DFT results

When a P_Se center (next to 3 Cd and 1 Mn) in monoclinic cadmium manganese selenide (CdMnSe2) (space group Cm) (1 out of 16) is calculated with r²SCAN, the cell spin magnetic moment is 1 μ_B and the largest atomic spin magnetic moment is 4.295 μ_B.
We ran DFT-LDA on the (11-20) surface of Ge3Si (space group P3m1) (7.9 Å film, hydrogen-capped) (remark: doubtful: it includes the strain energy of another functional's geometry) and found that its E_surf with the bulk solid and H2 molecules as reference states is 0.135 J/m^2.
We ran rev-vdW-DF2 on a neutral Va_Se center (next to 3 W) in hexagonal ordered Mo0.5W0.5Se2 (space group P-6m2) (simulation box of 24 atoms) and found that its mean outward NN displacement Δr around the defect is -0.082 Å and its maximum host-atom displacement Δr_max is 0.100 Å.
When orthorhombic palladium nickel silicide (PdNiSi2) (space group Pmn21) is calculated with GGA-PBE, the softest optical mode frequency at q = 0 (negative if unstable) is 102.8 1/cm.
When a neutral Na_Al center in tetragonal sodium aluminum silicide (NaAlSi) (space group P4/nmm) (simulation box of 24 atoms) is calculated with rSCAN, the density of electronic states g(E) within roughly 0.4 eV on either side of the Fermi level is 0.204 states/eV per atom.
We ran GGA-PBEsol on O substituting for N (next to 1 Al and 3 In) in InAl2N3 (space group P63mc) (1 in 18) and found that its energy of substitution is -2.09 eV.
We ran GGA-PBE on a tetragonal Hf2IMgN3(110) slab (space group P4/mmm) (9.0 Å thin film) and found that its surface energy γ is 0.48 J/m^2.
We ran r²SCAN on a neutral In_P center (next to 2 Ga and 2 In) in orthorhombic As2GaIn3P2 (space group Pmm2) (32 atoms per supercell, pure elements as reference) (remark: doubtful: it includes the strain energy of another functional's geometry) and found that its energy of formation is 2.25 eV.
When β-Ge3N4 (space group P63/m) is calculated with GGA-PBEsol, the computed smallest valence-to-conduction band gap at the same k-point is 1.706 eV.
We ran DFT-LDA on the (11-20) surface of Pb2SSe (space group R-3m) (4.3 Å film) and found that its ionization potential (IP) is 4.94 eV.
When the (110) surface of Nb2CN (space group P4/mmm) (4.4 Å film) is calculated with GGA-PBEsol, the computed band-gap energy is 0.00 eV.
We ran GGA-PBE on the (010) surface of TiNbSi2 (space group Immm) (6.8 Å film) and found that its surface energy γ is 1.30 J/m^2.
When an orthorhombic ordered Sn0.5Si0.5O2(100) slab (space group Pmn21) (6.0 Å thin film) is calculated with HSE06+D3(BJ) (remark: doubtful: the cells may differ in a second way, such as a distortion that only some of them made, so their differences needn't come from the stated change), the ionization potential (IP) is 8.78 eV.
When monoclinic GeLi2SSe2 (space group Cc) is calculated with PET-MAD-S 1.6 (machine-learned potential), the volume is 22.4 Å³/atom.
When a neutral W_Mo center (site 2 of 3) in trigonal Mo3S4Te4W (space group P3m1) (36 atoms per supercell, pure elements as reference) is calculated with rev-vdW-DF2 (remark: doubtful: it includes the strain energy of another functional's geometry), the energy of formation is 0.16 eV.
We ran GGA-PBEsol on monoclinic Ge4Si4Ta3W (space group Cm) and found that its volume is 14.9 Å³/atom.
When Cu2Ag2In3Sn (space group Pmm2) is calculated with GGA-PBE, the density of electronic states g(E) within roughly 0.4 eV on either side of the Fermi level is 0.339 states/eV per atom and the energy relative to the composition-weighted average of Cu4In3Sn and Ag4In3Sn in their Pmm2 forms is 27.73 meV/atom.
We ran rVV10 on a (010) film of TiPtSi2 (about 11 Å thick (on the ordered crystal's own axes)) and found that its E_vac − EF is 4.22 eV.
When a (10-10) film of BP (thickness ~8 Å, Al replacing the outermost B atoms) is calculated with RPBE, the density of electronic states g(E) within roughly 0.2 eV on either side of the Fermi level is 0.269 states/eV per atom.
When cubic F3Sc is calculated with GGA-PBE, the computed band-gap energy is 6.14 eV.
When the (100) surface of TiSe (space group Pnma) (9.6 Å film) is calculated with GGA-PBEsol (remark: doubtful: the cells may differ in a second way, such as a distortion that only some of them made, so their differences needn't come from the stated change), the nearest-neighbor distance averaged over all atoms is 2.490 Å, the film thickness (nucleus to nucleus) is 9.817 Å and the smallest interatomic separation is 2.452 Å.
We ran GGA-PBE on a (11-20)-oriented surface of rhombohedral thallium indium phosphide (TlInP2) (space group R3m) (10.7 Å thin film) and found that its ionization potential (IP) is 5.05 eV.
Experiment gives Si (Fd-3m) a band gap of 1.11 eV (300 K). We ran HSE06@PBE on diamond cubic Si (space group Fd-3m) and found that its computed band-gap energy is 1.14 eV.
We ran GGA-PBEsol on trigonal tantalum niobium carbide (Ta2NbC3) (space group P-3m1) and found that its density of electronic states g(E) within roughly 0.4 eV on either side of the Fermi level is 0.320 states/eV per atom.